First-principles data

At the PBE+U level, monoclinic ReCrO4 (C2/m, #12) shows a net magnetic moment μ of 0.47 μB/atom.

According to GGA-PBE, tetragonal Fe8Co7Ni (P4/mmm, #123) (+2% (001) biaxial strain, out-of-plane dimension fixed) has a net magnetic moment μ of 2.21 μB/atom.

According to r²SCAN, a nanosheet of Sn2VSe6 has a net magnetic moment μ of 0.12 μB/atom.

According to r2SCAN+rVV10, VOCl (Pmmn) (+2.25% biaxial strain in the (001) plane, other dimensions held) has a net magnetic moment μ of 0.67 μB/atom.

At the HSE03 level, orthorhombic TiVO4 (Imm2, #44) shows a net magnetic moment μ of 0.17 μB/atom.

According to r²SCAN, LaMnRuSi2 (I-4m2) has a net magnetic moment μ of 0.53 μB/atom.

At the GGA-PBEsol level, trigonal CoAg (P3m1, #156) (-1.5% (0001) biaxial strain, out-of-plane dimension fixed) shows a net magnetic moment μ of 0.84 μB/atom.

At the DFT-LDA level, tetragonal Co2Fe2Ni (I4mm, #107) shows a net magnetic moment μ of 1.69 μB/atom.

Experiment gives SrRuO3 (Pnma) a saturation moment per atom of 0.32 μB. At the DFT-LDA level, cubic perovskite SrRuO3 (remark: doubtful) shows a net magnetic moment μ of 0.23 μB/atom.

According to r²SCAN, orthorhombic KFe3F10 (Pma2, #28) has a net magnetic moment μ of 0.00 μB/atom.

At the GGA-PBEsol level, monoclinic LiCrS2 (C2/m, #12) (+1% [001] uniaxial strain) shows a net magnetic moment μ of 0.00 μB/atom.

According to DFT-LDA, La2Mn3AuSi4 (P-4m2) (+1% biaxial strain in the (001) plane) (remark: doubtful) has a net magnetic moment μ of 0.53 μB/atom.